DFT-HSE06 run on tetragonal Al₂Co₃W [P4/mmm, No. 123], (001)-plane biaxial strain: +0.75% finished: density of states within about 0.2 eV of the Fermi energy = 0.166 states/eV per atom, ΔE vs. the undeformed cell = 2.068 meV per atom, half-trace of the in-plane stress tensor (compression negative) = 3.772 GPa
DFT-r2SCAN run on trigonal Be₃Cd₃S₂Se₄ [P3m1, No. 156] finished: enthalpy of formation = -0.76 eV atom⁻¹
DFT-PBEsol run on tetragonal Mn₂NbZr [P4/mmm, No. 123] finished: lowest zone-center optical phonon frequency (negative if imaginary) = 110.2 cm-1
r2SCAN+SOC run on LaPdGa [P-6m2] finished: density of states within about 0.2 eV of the Fermi energy = 0.710 states/eV per atom, ⟨vF⟩ = 4.853 10⁵ m/s